Computed values

AlBNAs (R3m); PBEsol on HSE06 bands + SOC (remark: doubtful); hole mobility at 300 K (mean over directions): 303.1 cm²/(V s); hole mobility at 300 K (in the basal plane): 437.8 cm²/(V s); hole mobility at 300 K (along c): 33.64 cm²/(V s); hole mobility at 300 K (in the strained plane, on average): 235.7 cm²/(V s); hole mobility at 300 K (normal to the strained plane): 437.8 cm²/(V s)
CSY2 (No. 160), (11-20) biaxial strain, ε = -1.5%; PBEsol on HSE06 bands + SOC (remark: doubtful); hole mobility at 300 K (mean over directions): 79.28 cm²/(V s); hole mobility at 300 K (in the strained plane, on average): 97.86 cm²/(V s); hole mobility at 300 K (normal to the strained plane): 42.12 cm²/(V s)
C2SiZr (No. 156); PBEsol on HSE06 bands + SOC; hole mobility at 300 K (mean over directions): 120.7 cm²/(V s); hole mobility at 300 K (in the basal plane): 178.2 cm²/(V s); hole mobility at 300 K (in the strained plane, on average): 178.2 cm²/(V s)
AsCs2Mg2P (No. 99); PBEsol on HSE06 bands + SOC (remark: doubtful: differences from other cells or methods may come from unequal k-meshes, smearings or other settings); hole mobility at 300 K (mean over directions): 19.37 cm²/(V s); hole mobility at 300 K (in the basal plane): 27.84 cm²/(V s); hole mobility at 300 K (along c): 2.424 cm²/(V s)
AlInSb2 (No. 115); PBEsol on HSE06 bands + SOC; hole mobility at 300 K (mean over directions): 606.7 cm²/(V s); hole mobility at 300 K (in the basal plane): 660.8 cm²/(V s); hole mobility at 300 K (along c): 498.6 cm²/(V s) [measured: Al0.5In0.5Sb (alloy, F-43m): hole mobility 80 cm²/(V s) (298 K); In0.5Al0.5Sb (alloy, F-43m): hole mobility 80 cm²/(V s) (298 K, p-type)]
GaAl3N2P2 (Pm), +4.5% uniaxial strain along [001]; PBEsol on HSE06 bands + SOC; hole mobility at 300 K (mean over directions): 132.8 cm²/(V s); hole mobility at 300 K (along the stress): 15.14 cm²/(V s); hole mobility at 300 K (across the stress, on average): 191.7 cm²/(V s)
wurtzite BeSe (P63mc), +1.5% biaxial strain in the (11-20) plane; PBEsol on HSE06 bands + SOC; hole mobility at 300 K (mean over directions): 285.8 cm²/(V s); hole mobility at 300 K (in the strained plane, on average): 180.0 cm²/(V s)
2H-MoTe2 (No. 194), (0001) biaxial strain, ε = -1%; PBEsol on HSE06 bands + SOC; hole mobility at 300 K (mean over directions): 173.5 cm²/(V s); hole mobility at 300 K (in the strained plane, on average): 212.9 cm²/(V s); hole mobility at 300 K (normal to the strained plane): 94.72 cm²/(V s)
Ga3P2As (I-4m2), -1% biaxial strain in the (001) plane; PBEsol on HSE06 bands + SOC; hole mobility at 300 K (mean over directions): 503.1 cm²/(V s); hole mobility at 300 K (in the strained plane, on average): 557.6 cm²/(V s); hole mobility at 300 K (normal to the strained plane): 394.0 cm²/(V s)
LiPRhY (No. 216); PBEsol on HSE06 bands + SOC; hole mobility at 300 K (mean over directions): 94.30 cm²/(V s)
C2SiTi (No. 160); PBEsol on HSE06 bands + SOC; hole mobility at 300 K (mean over directions): 49.89 cm²/(V s); hole mobility at 300 K (in the basal plane): 35.11 cm²/(V s); hole mobility at 300 K (along c): 79.44 cm²/(V s); hole mobility at 300 K (along the stress): 79.44 cm²/(V s); hole mobility at 300 K (across the stress, on average): 35.11 cm²/(V s)
BSe (No. 164); PBEsol on HSE06 bands + SOC (remark: doubtful); hole mobility at 300 K (mean over directions): 226.5 cm²/(V s); hole mobility at 300 K (in the basal plane): 139.1 cm²/(V s); hole mobility at 300 K (along c): 401.2 cm²/(V s)